Computed values

Q: What does DFT (r2SCAN) give for Al1 As5 Ga2 Tl2 (R3m, rhombohedral)?
A: The formation energy from the elements is -0.2 eV/atom.

Task: estimate the DFT (r2SCAN) result for Mg1 Mo1 O4 (Cmcm, orthorhombic).
Answer: formation energy from the elements -2.5 eV/atom
When Mg1 Mo1 O4 (C2/m) is measured, the formation enthalpy is -329.9 kcal/mol (298 K).

Q: What does DFT (r2SCAN) give for La1 Ru4 Y1 (F-43m, cubic)?
A: The formation energy from the elements is -0.2 eV/atom.

Task: estimate the DFT (LDA) result for Au1 Cu3 Mg4 (P4/mmm, tetragonal).
Answer: formation energy from the elements -0.2 eV/atom

Task: estimate the DFT (LDA) result for Ag2 Ge1 S3 (Cmc2$_{1}$, orthorhombic) (remark: doubtful: it includes the strain energy of another functional's geometry).
Answer: formation energy from the elements -0.3 eV/atom
In the lab, it shows a formation enthalpy of -198 kJ/mol (298 K, EMF).

Q: What does AM05 give for Fe2 Pb1 Sn1 (Imm2, orthorhombic) (remark: doubtful: it includes the strain energy of another functional's geometry)?
A: The formation energy from the elements is 0.2 eV/atom.

Q: What does DFT (PBEsol) give for Y2PtAg (Fm-3m)?
A: The formation energy from the elements is -0.8 eV/atom.

Q: What does hybrid DFT (HSE06) give for NbVB2 (Pmc21)?
A: The formation energy from the elements is -0.9 eV/atom.

Task: estimate the mBEEF result for Al1 Zr2 (I4/mcm, tetragonal).
Answer: formation energy from the elements -0.3 eV/atom

Q: What does DFT (PBEsol) give for Ge1 S1 Sn1 Te1 (Pm, monoclinic)?
A: The formation energy from the elements is -0.2 eV/atom.

Q: What does DFT (r2SCAN) give for Si4 Ta1 Zr3 (Pm, monoclinic)?
A: The formation energy from the elements is -0.8 eV/atom.

Q: What does BEEF-vdW give for Au1 K1 P1 Rb1 (P2$_{1}$/m, monoclinic)?
A: The formation energy from the elements is -0.5 eV/atom.

Task: estimate the MS-PBEl result for Mn3 Pb1 (Pm-3m, cubic) (remark: not the ground state).
Answer: formation energy from the elements 0.3 eV/atom

Task: estimate the DFT (LDA) result for Fe1 Si2 (P4$_{2}$/mnm, tetragonal) (remark: doubtful: it includes the strain energy of another functional's geometry).
Answer: formation energy from the elements -0.2 eV/atom
Experiment gives Fe1 Si2 (Cmce) a formation enthalpy of -18.6 kcal/mol (298 K).

Task: estimate the DFT (LDA) result for Al1 La2 O6 Y1 (R-3, rhombohedral).
Answer: formation energy from the elements -3.8 eV/atom

Task: estimate the PET-OMAD-S (machine-learned potential) result for LiMgSeCl (R3m).
Answer: formation energy from the elements -1.5 eV/atom

Q: What does hybrid DFT (HSE06) give for Mg3Zn4S5Se2 (R3m)?
A: The formation energy from the elements is -1.2 eV/atom.

Task: estimate the DFT (r2SCAN) result for K1 O1 Rb1 (R-3m, rhombohedral).
Answer: formation energy from the elements -1.1 eV/atom

Q: What does r2SCAN+SOC give for C3 Ta1 Ti1 W1 (R3, rhombohedral)?
A: The formation energy from the elements is -0.2 eV/atom.

Q: What does DFT (LDA) give for Mg1 O1 Sc2 Zr1 (P4/mmm, tetragonal)?
A: The formation energy from the elements is -1.4 eV/atom.

Q: What does r2SCAN+D3(BJ) give for N2 O2 Te3 (C2/c, monoclinic)?
A: The formation energy from the elements is 0.2 eV/atom.

Task: estimate the mBEEF result for As1 Ir1 La1 O1 (P4/nmm, tetragonal).
Answer: formation energy from the elements -2.1 eV/atom

Q: What does vdW-DF-cx give for Bi1 S5 Sb1 Sn2 (R3m, rhombohedral)?
A: The formation energy from the elements is -0.5 eV/atom.

Q: What does DFT (r2SCAN) give for Al8 Co1 Fe1 Hf2 (I4/mmm, tetragonal)?
A: The formation energy from the elements is -0.3 eV/atom.

Task: estimate the SevenNet-0 (machine-learned potential) result for Au1 La2 Li1 O2 S2 (P-4m2, tetragonal).
Answer: formation energy from the elements -2.2 eV/atom

Task: estimate the AM05 result for In1 Mg7 (Fm-3m, cubic).
Answer: formation energy from the elements 0.0 eV/atom

Q: What does DFT (r2SCAN) give for Mn1 Na2 Sn1 Te4 (P-4, tetragonal) (remark: doubtful: it relaxed to a cell whose proportions differ from the given one's by over 8%)?
A: The formation energy from the elements is -0.7 eV/atom.

Q: What does vdW-DF-C09 give for CaAg4P2 (Cmmm)?
A: The formation energy from the elements is -0.3 eV/atom.

Task: estimate the r2SCAN+rVV10+SOC result for Sn2Ge2SeTe3 (R3m) (remark: doubtful: it includes the strain energy of another functional's geometry).
Answer: formation energy from the elements -0.2 eV/atom

Q: What does DFT (r2SCAN) give for Al1 Ga1 Li2 Se4 (I-4, tetragonal)?
A: The formation energy from the elements is -1.2 eV/atom.

Q: What does DFT (r2SCAN) give for Ca1 Ge1 In1 Rh3 (P-6m2, hexagonal)?
A: The formation energy from the elements is -0.6 eV/atom.

Q: What does DFT (LDA) give for RaMg2TeS2 (Immm) (remark: doubtful: it includes the strain energy of another functional's geometry)?
A: The formation energy from the elements is -1.5 eV/atom.